Computed values

compound	symmetry	case	method	remark	computed band gap [eV]	experimental value
PbCdH₄	P4/mmm	-	LDA	-	0.00	-
WSeTe	P6̄m2	biaxial ε∥ = +2%, (0001) plane	PBE+D3(BJ)	-	0.47	-
SbSeBr	Pnma	-	HSE06@PBE	-	1.75	band gap 1.92 eV (single crystal, photoconductivity spectrum)
hexagonal BN	-	relaxed from P63/mmc	PBE0@PBE	-	5.53	band gap 6.4 eV (hexagonal, approximate)
Sn₂GePb	Pmm2	+3.6% shear deformation between [010] and [001]	PBE	-	0.00	-
MgCdB₄H₁₆	Cmm2	-	r2SCAN+D3(BJ)	-	5.11	-
NaReO₄	I4₁/amd	-	PBEsol	doubtful	3.95	-
Sc₂GeSiO₇	Cm	under 12 GPa	PBE0	-	7.55	-
MgZnO2	P4mm	-0.75% uniaxial strain along [001]	HSE06@PBE	-	3.85	Mg0.5Zn0.5O (alloy): band gap 4.5 eV (film)
Ta₂Si	I4/mcm	biaxial ε∥ = +1.5%, (100) plane	PBEsol	-	0.00	unstrained Ta2Si (I4/mcm): band gap 0 eV (metallic, no gap)
Hg₂ZnTe₃	C2	+1% uniaxial deformation along [001]	PBEsol	-	0.21	-
RuSi	P2₁3	same cell size and shape as CoSi	PBE	-	0.21	-
GeZrO₄	Cmmm	+2% uniaxial deformation along [010]	PBE0@PBE	-	3.98	-
InGa₂BN₄	P3m1	-	GW (G₀W₀@PBEsol)	-	1.76	-
Zn4S3Te	Cm	-	HSE06@PBE	-	1.78	-
CuAu-ordered GaSb₀.₅As₀.₅	-	biaxial ε∥ = +1.6%, (110) plane	RPBE	-	0.00	unstrained GaSb0.5As0.5 (alloy, F-43m): band gap 0.81 eV